Computed values

When an O vacancy near the interface of orthorhombic Hf0.5Zr0.5O2(100) on amorphous SiO2 (1.8 Å into the orthorhombic Hf0.5Zr0.5O2 from interface 2) is calculated with HSE06 (remark: one site in one model; shallow levels aren't counted), the preferred charge state with EF at the top of the valence band of orthorhombic Hf₀.₅Zr₀.₅O₂ is 2 e and the thermodynamically stable charge state at EF = E_CBM of orthorhombic Hf₀.₅Zr₀.₅O₂ is -2 e.
We ran HSE06 on the Zr(Si)-C(O) complex in quartz (silica) [P3₂21, no. 154] (charge +1, spin 1/2, about C1 symmetry, nucleus: O with 1 Si at 1.61 Å and 1 Zr at 1.93 Å, 2.8 Å from the atom with the most spin) (remark: a lower, rearranged state exists) and found that its ¹⁷O principal hyperfine coupling constant (smallest in magnitude) is -2.81 MHz, its intermediate-magnitude principal value of the ¹⁷O hyperfine tensor is -3.47 MHz, its ¹⁷O HFC principal value Aii (greatest in magnitude) is -18.0 MHz and its A_iso^core(¹⁷O) is 3.85 MHz.
We ran r2SCAN on an O atom (bonded to 1 In and 3 Zn; 2.53 Å from the defect) at interstitial H (charge -1; as a hydroxyl; nearest metals Zn at 2.4 Å, In at 2.5 Å, Zn at 2.7 Å, In at 2.9 Å and In at 3.0 Å) in a-In–Ga–Zn–O with cation ratio In:Ga:Zn = 2:1:2 (remark: such values missed their lab check; a learned potential made the glass; it may ionize in a larger cell; metals trap two of the electrons, and in HSE06 such forms are almost never as stable as charge +1) and found that its nuclear quadrupole coupling constant C_Q of ¹⁷O is -3.16 MHz and its electric-field-gradient (EFG) asymmetry η is 0.71.
We ran RPBE//rev-vdW-DF2 on the reaction cyclo[CH(SiH2)CHCHCHCH]* → cyclo[CH(SiH)CHCHCHCH]* + H* on Mo/Si-terminated tetragonal MoSi2(110) and found that its activation energy from the adsorbed reactant is 0.26 eV.
When the V(O)-F(O) complex in zirconium silicate [I4₁/amd, no. 141] (charge +3, atom: Zr with 7 O at 2.10 to 2.29 Å and 1 F at 2.22 Å, 2.2 Å from the defect) is calculated with PBEsol ΔSCF on r2SCAN geometries (remark: such values missed their lab check, which had only other elements), the change in zirconium 3d binding energy from its perfect-crystal value is 0.87 eV.
When an isolated W adatom at the A-type step (square microfacet) of Os(0001) is calculated with transition-state theory on PBEsol with r2SCAN+rVV10's prefactor (remark: the same calculation in r2SCAN+rVV10 missed its lab check on barriers), the per-path rate constant for adatom hopping on the terrace at 25 °C is 0.62 s⁻¹, the per-path rate constant for adatom hopping on the terrace at 100 °C is 210 s⁻¹, the per-path rate constant for adatom hopping on the terrace at 250 °C is 170000 s⁻¹ and the per-path rate constant for adatom hopping on the terrace at 400 °C is 6.6e+06 s⁻¹.
When SiH3SiH2SiH2 adsorbed on Ru/Si-terminated CsCl-type RuSi(110) precovered with 6.2 CO per nm² (0.97 nm² cell) is calculated with optB88-vdW//rev-vdW-DF2 (remark: the same calculation in rev-vdW-DF2 missed its lab check on clean surfaces; an adsorbate has partly split), the change in E_ads with respect to the pristine surface (positive = less strongly bound) is 1.81 eV.
When the reaction AlH(CH3)2* → Al(CH3)2* + H* on Al/Sc-terminated Al3Sc(111) precovered with 2.5 (MeCp) per nm² (2.03 nm² of surface per periodic cell) is calculated with optB88-vdW//rev-vdW-DF2 (remark: the same calculation in rev-vdW-DF2 missed its lab check on clean surfaces' barriers; the surface itself rearranges; the layer rearranges into a higher form than its reference, and a lower one may exist; may include a further rebuilding of the surface; the clean surface was searched harder than the layer; the clean surface's cell may differ in width), the change in apparent activation energy relative to the clean surface, both measured from the gas phase is 0.58 eV.
We ran LC-ωPBE-D3(BJ)/SMD//B3LYP-D4 on the aqueous cleavage of the In-P bond of In(OH)2(H2O)-PH2 (a cluster model of InP) by OH⁻ (6 further explicit waters, etchant at 1 mol/L, an alternative to the lowest path found, hydrolysis) (remark: this method missed its lab check; the metal has fewer neighbors than in many solids, so may react far more easily than its film; the metal may hold too few waters; ωB97M-V's barriers on metals are below measured ones) and found that its ΔG‡ at 25 °C (maximum rise in G from the reactants or any prior minimum) is 96.8 kJ mol⁻¹.
We ran PBE0-D3(BJ) on r2SCAN+rVV10 geometries on the reaction Ge-Se + NH3 → Ge-NH2 + H-Se of one molecule with one Ge-Se bond in a-GeSe (at a typical Ge–Se–Ge linkage of 98°, breaking bond 2.4 Å, target Ge bonded to 4 Se, leaving Se to 2 Ge) (remark: a learned potential made the glass; a higher saddle may lie on the way) and found that its calculated Eg (Γ point, TS) is 1.85 eV.
When the aqueous reaction HOCl + SiH(SiH3)(OSiH3)2 → HCl + Si(OH)(SiH3)(OSiH3)2 (undissociated molecules at 1 mol/L in pure water, no explicit solvent) is calculated with DLPNO-CCSD(T)/CBS//B3LYP-D4 plus ωB97M-V/SMD solvation (remark: checked against only a few measurements), the ΔG of reaction (25 °C) is -369.9 kJ mol⁻¹.
When an In atom (neighbours O at 2.10, 2.19, 2.21 and 2.28 Å; H at 1.81 Å; nearest metal In at 3.02 Å; 1.81 Å from the defect) at an O vacancy holding two H (charge 0; as two H on metals; the missing O was bonded to 4 In; nearest metals In at 2.1 Å, In at 2.3 Å, In at 2.4 Å, In at 2.8 Å and Zn at 3.7 Å) in amorphous In-Zn oxide (In:Zn = 2:1) is calculated with HSE06 on r2SCAN geometries (remark: such values missed their lab check, which had only other elements; a learned potential made the glass), the ¹¹⁵In quadrupolar coupling constant C_Q is -268 MHz and the electric-field-gradient (EFG) asymmetry η is 0.65.